DFT results

1. rhombohedral OsNbLi2O6 (R3, #146), -0.8% biaxial strain in the (0001) plane: PBEsol density of states within about 0.2 eV of the Fermi level 0.546 states/eV per atom, spin polarisation near the Fermi level 25.46 %, largest spin moment on one atom 0.589 μB